Computed values

Fe4PtPd2Ni3 (space group P4mm); MACE-MPA-0 (machine-learned potential); minimum optical phonon frequency ω_min at the Γ point (imaginary modes negative): 51.04 1/cm
SbSnPS6 (space group R3); MACE-MPA-0 (machine-learned potential); Voigt–Reuss–Hill shear modulus: 17.63 GPa; isotropic Young's modulus in the Voigt–Reuss–Hill (VRH) scheme: 46.28 GPa; C11: 83.08 GPa; C12: 45.60 GPa; C13: 22.89 GPa; C33: 47.74 GPa
Sn3VS3Se5 (space group P3m1); GAM; DOS near EF (about ±0.4 eV): 0.455 states/eV per atom; spin polarization P close to the Fermi level: 20.45 %; largest local magnetic moment (spin contribution): 1.993 Bohr magnetons
HfPoSe4 (space group P2/m); r²SCAN+rVV10; hole effective mass mh* harmonically averaged over directions: 0.395 m_e
CoNi2In3 (space group P4/mmm); OFR2; formation enthalpy: -0.05 eV per atom
AcFeO6Br (space group P312); PBEsol+SOC; DOS near EF (about ±0.2 eV): 0.487 states/eV per atom; largest local magnetic moment (spin contribution): 1.623 Bohr magnetons; largest magnitude of the atomic orbital moment μL: 0.035 Bohr magnetons
SnGe9Si2 (space group P-4m2); GFN1-xTB (tight binding); minimum optical phonon frequency ω_min at the Γ point (imaginary modes negative): 34.30 1/cm
NaAu3ZrTe4 (space group P-42m); r²SCAN+SOC (remark: doubtful); hole effective mass mh* harmonically averaged over directions: 0.581 m_e